Computed values

- V4C2InSn [P-6m2], on the lattice of V4C2SnGe: AM05 density of states within about 0.2 eV of the Fermi level 0.676 states/eV per atom
- Sc2NiAl3 [R-3m]: sX-LDA density of states within about 0.2 eV of the Fermi level 0.555 states/eV per atom
- SnGeSi [No. 164]: r2SCAN meta-GGA density of states within about 0.2 eV of the Fermi level 0.175 states/eV per atom
- BaSrMnZn2As2O2 [No. 107]: MS-PBEl density of states within about 0.2 eV of the Fermi level 0.069 states/eV per atom, spin polarisation near the Fermi level 27.72 %, largest spin moment on one atom 4.337 μB
- NbSiSe [P4/nmm]: rev-vdW-DF2 density of states within about 0.2 eV of the Fermi level 0.454 states/eV per atom
- Mg4RhCu2Ag [R-3m]: SCAN+rVV10 density of states within about 0.2 eV of the Fermi level 0.355 states/eV per atom
- IrCoCu2Al6 [No. 156]: mBEEF density of states within about 0.2 eV of the Fermi level 0.235 states/eV per atom
- Sr2CuPd3P4 [No. 115], +3% equibiaxial strain in (001): LDA (VWN) (remark: doubtful) density of states within about 0.2 eV of the Fermi level 0.417 states/eV per atom
- Zr2AgAuHg4 [No. 38]: HSE06 hybrid DFT density of states within about 0.2 eV of the Fermi level 0.444 states/eV per atom
- RuNi2Pt2Pd [P4/mmm], -2% biaxial strain in the (001) plane: PBEsol+SOC density of states within about 0.2 eV of the Fermi level 1.477 states/eV per atom, largest spin moment on one atom 0.503 μB, largest orbital moment on one atom, in size 0.058 μB
- Co4CuIn [No. 216]: HSE06 hybrid DFT density of states within about 0.2 eV of the Fermi level 0.436 states/eV per atom, spin polarisation near the Fermi level -39.31 %, largest spin moment on one atom 1.888 μB
- Cd2LaRh [No. 63], +3% axial strain in the [010] direction: DFT (PBEsol) (remark: doubtful: it relaxed to a cell whose proportions differ from the given one's by over 8%) density of states within about 0.2 eV of the Fermi level 0.548 states/eV per atom, energy relative to the unstrained cell 6.134 meV/atom, uniaxial stress, positive in tension 2.945 GPa
- VCr4Mo2 [No. 166]: WC density of states within about 0.2 eV of the Fermi level 0.601 states/eV per atom
- ScBiRu2O6 [No. 12]: DFT-LDA density of states within about 0.2 eV of the Fermi level 0.545 states/eV per atom
- Cu6AlGe [P4/mmm]: rMS-RPBEl density of states within about 0.2 eV of the Fermi level 0.289 states/eV per atom
- Cr3Ir [Pm-3n], +1.5% biaxial strain in the (001) plane: DFT (PBEsol) density of states within about 0.2 eV of the Fermi level 1.518 states/eV per atom, energy relative to the unstrained cell 8.412 meV/atom, mean in-plane stress, positive in tension 7.778 GPa
- V2PtPdGa2 [No. 187]: DFT (PBEsol) (remark: not the ground state; doubtful) density of states within about 0.2 eV of the Fermi level 0.889 states/eV per atom
- Hf3B4 [No. 71], at 15 gigapascals: HSE06 hybrid DFT density of states within about 0.2 eV of the Fermi level 0.207 states/eV per atom
- Au4Ag2In3 [No. 12]: TM (remark: doubtful: it relaxed to a cell whose proportions differ from the given one's by over 8%) density of states within about 0.2 eV of the Fermi level 0.299 states/eV per atom
- CuGa2Te4 [No. 121], initial structure Fmm2: DFT (PBEsol) density of states within about 0.2 eV of the Fermi level 0.466 states/eV per atom, shear modulus (Hill average) 15.88 GPa, Young's modulus (Hill average) 41.72 GPa, elastic constant C11 52.69 GPa, elastic constant C12 32.81 GPa, elastic constant C13 28.96 GPa
- Pb2HfNbO6 [No. 225]: DFT (PBEsol) density of states within about 0.2 eV of the Fermi level 0.414 states/eV per atom, energy relative to the P4/mmm structure 0.05 meV/atom
- rhenium triboride [No. 166], +3% biaxial strain parallel to (0001), zero out-of-plane strain: DFT (PBEsol) density of states within about 0.2 eV of the Fermi level 0.368 states/eV per atom, energy relative to the unstrained cell 32.87 meV/atom, mean in-plane stress, positive in tension 18.29 GPa
- Ca2Al3Ga5 [No. 38], +2% equibiaxial strain in (010): HSE06 hybrid DFT density of states within about 0.2 eV of the Fermi level 0.189 states/eV per atom
- BaRu2SiP [No. 107], -1% axial strain in the [001] direction: OFR2 density of states within about 0.2 eV of the Fermi level 0.413 states/eV per atom, energy relative to the unstrained cell 0.353 meV/atom, uniaxial stress, positive in tension -0.588 GPa